Formula	Space group	System	Method	Calculated bandgap [eV]
cubic Au1 La1(110) slab	Pm-3m	5.3 Å film	DFT-PBEsol	0.00